a-B₀.₈Si₀.₁₁N₀.₀₉ (1.850 g/cc) was studied in r2SCAN+rVV10 (remark: a learned potential made the glass), where its P equals -4.6 GPa. Within r2SCAN+rVV10, a-Si₀.₆₄N₀.₂₆C₀.₁ (2.445 g/cc) (remark: a learned potential made the glass) is found to have a P of -4.8 GPa. a-Si–C–H (36 at.% Si, 44 at.% C and 20 at.% H, 2.317 g/cc) was studied in r2SCAN+rVV10 (remark: a learned potential made the glass), where its P equals -5.6 GPa. a-Si–H (88 at.% Si and 12 at.% H, 2.167 g/cc) was studied in r2SCAN+rVV10 (remark: a learned potential made the glass), where its P equals 0.2 GPa. a-Si–N–H (54 at.% Si, 25 at.% N and 21 at.% H, 2.555 g/cc) was studied in r2SCAN+rVV10 (remark: a learned potential made the glass), where its P equals 4.8 GPa. Within r2SCAN+rVV10, a-C₇₆O₁₀Si₁₄ (2.637 g/cc) (remark: a learned potential made the glass) is found to have a P of 2.2 GPa. a-Si₀.₄₄N₀.₃₂C₀.₂₄ (2.489 g/cc) was studied in r2SCAN+rVV10 (remark: a learned potential made the glass), where its P equals -8.4 GPa. a-B-Si (40 at.% Si, balance B, 2.282 g/cc) was studied in r2SCAN+rVV10 (remark: a learned potential made the glass), where its P equals -3.7 GPa. Within r2SCAN+rVV10, a-N₀.₅₂Si₀.₄₈ (2.686 g/cc) (remark: a learned potential made the glass) is found to have a P of -6.8 GPa. Within r2SCAN+rVV10, amorphous silicon-boron-nitrogen-hydrogen (10 at.% Si, 20 at.% B, 30 at.% N and 40 at.% H, 2.261 g/cc) (remark: a learned potential made the glass) is found to have a P of 9.3 GPa. Within r2SCAN+rVV10, a-C-Si (30 at.% Si, balance C, 2.770 g/cc) (remark: a learned potential made the glass) is found to have a P of 0.5 GPa. a-C₀.₅₃Si₀.₄₇ (2.406 g/cc) was studied in r2SCAN+rVV10 (remark: a learned potential made the glass; the glass is under strong stress), where its P equals -10.6 GPa.